Computed values

We ran optB88-vdW//rev-vdW-DF2 on the step MoCl4* + SiH3* → MoCl3* + SiH3Cl* on the Mo/Si-terminated (110) facet of tetragonal MoSi2 (remark: the same calculation in rev-vdW-DF2 missed its lab check) and found that its activation barrier from the separately adsorbed reactants is 0.78 eV. When a Zn atom (bonded to 4 O; to 5 O without the defect; 3.71 Å from the defect) at an O vacancy holding one H (charge +1; as H on metal; the missing O was bonded to 4 In; nearest metals In at 2.1 Å, In at 2.2 Å, In at 2.4 Å, In at 2.8 Å and Zn at 3.7 Å) in amorphous ternary oxide containing indium and zinc in a mole ratio of 2 to 1 is calculated with r²SCAN (remark: not checked against measurements; a learned potential made the glass; the structure isn't a minimum in HSE06; without the cell's charged background, about 0.2 eV higher per unit of positive charge; with the core hole its sign may differ), the initial-state Zn 1s binding-energy shift (relative to its element's mean in the defect-free film) is 0.14 eV and the initial-state Zn 1s binding-energy shift (relative to the same atom without the defect) is 0.14 eV. When Y on C's site in C (Fd-3m) (charge +2, spin 3/2, about C3v symmetry, nucleus: C with 4 C at 1.52 to 1.55 Å, 2.17 Å from the atom with the most spin, mean of 6 alike) is calculated with r2SCAN on HSE06 geometries (remark: the ground state is unsure; in a test radical the isotropic part was over 25% off the all-electron value), the isotropic ¹³C hyperfine coupling a is 12.4 MHz and the axial ¹³C hyperfine coupling b (A∥ = a + 2b) is 1.97 MHz. We ran r2SCAN on r2SCAN+rVV10 geometries on a C atom (bonded to 3 H and C; one of 3 alike) of intact adsorbed tBuOH on clean Mo(110) surface (θ = 0.89 nm⁻²) and found that its Bader charge of C (ground state) is -0.03 e, its Bader charge of C (with the core hole, counting its charge) is -1.13 e, its adsorbate's gain of Bader electrons with the core hole (which overstates the charge transfer) is 0.42 and its range of the initial-state C 1s shifts over the like atoms (highest less lowest) is 0.11 eV. When interstitial He diffusion in hexagonal tungsten carbide (WC) (No. 187) (highest TS for [001] diffusion, He coordination: 3 C + 6 W) is calculated with r²SCAN, the shortest He-C distance is 1.81 Å, the shortest He-W distance is 2.24 Å, the distance of He from the nearest ideal C site is 1.68 Å and the length of He's hop is 2.84 Å. When an ordered monolayer of the sulfonic acid C8H18O3S (R-SO3H → RSO3* + H*, R = octyl, H* on a surface anion) on bare (010) facet of the β polymorph of Ga2O3 (coverage 2.91 molecules nm⁻², 2 per surface cell) is calculated with r2SCAN+rVV10 on rev-vdW-DF2 geometries (remark: this kind of calculation missed its lab check; such changes were mostly too negative), the change in work function on coating (the step in the vacuum level, with no band bending) is -0.45 eV. We ran rev-vdW-DF2 on atomic Br adsorbed on Si-terminated NbSi2(10-12) precovered with 6.5 Br per nm² (in-plane cell area 1.53 nm²) (remark: the surface itself rearranges) and found that its net Bader charge on the adsorbate is -0.50 e, its work function change on adsorption is 0.14 eV and its highest harmonic wavenumber of the adsorbate is 147 cm-1. We ran TASK on a germanium vacancy close to the Ge(001)/Al2O3 interface (in Ge, d = 3.3 Å from interface 1 (top Ge(001) face/Al2O3), site CN = 4 (Ge)) (remark: one site in one model; the defect moves or rebonds away from this site; its rebonding leaves an atom further out short of a bond; not converged with the cell's size; a charge may be bound only by the small cell; the same calculation in HSE06 missed its lab check) and found that its effective correlation energy U (charge -2) is 0.45 eV. We ran rev-vdW-DF2 on Rh(100): cyclo[CH2CHCHCH2CHCHCHCH]* → cyclo[CH2CHCHCHCHCHCHCH]* + H* and found that its C-H distance in the transition state (breaking bond) is 1.22 Å, its magnitude of the transition state's imaginary frequency (rigid slab) is 302 cm-1, its net Bader charge on the adsorbate in the transition state is -0.19 e and its zero-point correction to the forward barrier is -0.08 eV. We ran HSE06 on r2SCAN geometries on an O atom (bonded to 1 In and 2 Ga; 2.72 Å from the defect) at an O vacancy (charge +2; the missing O was bonded to 3 In and 1 Ga; nearest metals Ga at 2.3 Å, In at 2.3 Å, In at 2.4 Å, In at 2.7 Å and Ga at 2.9 Å) in amorphous ternary oxide containing indium and gallium in a mole ratio of 1 to 2 (remark: such values missed their lab check; a learned potential made the glass) and found that its quadrupole coupling C_Q of ¹⁷O is 5.17 MHz. We ran HSE06 on r2SCAN+rVV10 geometries on NaCl-type AlN with 12.5% Ga and 12.5% Gd substitution on the cation sublattice (σ = 0, single SQS configuration, Al36Ga6Gd6N48) (remark: not checked against measurements; 4f levels left out) and found that its highest filled level relative to the wurtzite phase's (aligned at the anions) is 0.66 eV and its lowest empty level relative to the wurtzite phase's (aligned at the anions) is -0.06 eV. When the vapor-phase conversion of Ga(C2H5)3 and In(CH3)3 into Ga(C2H5)2(CH3) and In(C2H5)(CH3)2 by exchange of ligands is calculated with ωB97X-D3(BJ), the Ga-C distance (reacting bond in the first reactant) is 1.98 Å, the Ga-C Mayer bond order (reacting bond in the first reactant) is 1.01, the Hirshfeld charge on the Ga in the first reactant is 0.50 e, the In-C distance (reacting bond in the second reactant) is 2.15 Å, the In-C Mayer bond order (reacting bond in the second reactant) is 1.03 and the Hirshfeld charge on the In in the second reactant is 0.60 e. When the reaction SiH2CH3* + H* → SiH2* + CH4(g) (elimination from an adsorbed fragment; the group's CH3 leaves with the other site's H) at two bonded surface atoms (Ge-SiH2CH3 and Ge-H) on H-terminated Ge(110) except at the reaction site (A = 1.36 nm² per surface cell) is calculated with HSE06-D3(BJ)//r2SCAN+rVV10 (remark: not checked against measurements), the reaction energy (to the separated products, at the best site found) is 1.43 eV. We ran RPBE on rescaled r2SCAN geometries on interstitial Ar in Ti (P63/mmc) (under 1 bar of Ar, if no compound forms) (remark: not checked against measurements) and found that its log10 of the solubility in Ar atoms per host atom (100 °C) is -96.8, its log10 of the solubility in Ar atoms per host atom (400 °C) is -56.8 and its log10 of the solubility in Ar atoms per host atom (800 °C) is -38.2. When the Mn_i defect in zircon-type hafnium orthosilicate is calculated with HSE, the distance from the Mn atom to its nearest neighbour, O (charge +4) is 1.84 Å, the distance from the Mn atom to its nearest neighbour, O (charge +3) is 1.83 Å, the distance from the Mn atom to its nearest neighbour, O (charge +2) is 1.96 Å, the distance from the Mn atom to its nearest neighbour, O (charge +1) is 2.00 Å, the distance from the Mn atom to its nearest neighbour, O (charge 0) is 2.05 Å and the distance from the Mn atom to its nearest neighbour, O (charge -1) is 1.95 Å. When F/Hf(0001) (single adatom) is calculated with transition-state theory on r2SCAN+rVV10 with PBEsol's prefactor (remark: this method missed its lab check on barriers; the program warned about an electronic state; the slab's magnetism may be an artefact), the rate per path of hopping in the easiest direction (25 °C) is 38000 s⁻¹, the rate per path of hopping in the easiest direction (100 °C) is 1.6e+06 s⁻¹, the rate per path of hopping in the easiest direction (250 °C) is 1.1e+08 s⁻¹ and the rate per path of hopping in the easiest direction (400 °C) is 1.2e+09 s⁻¹.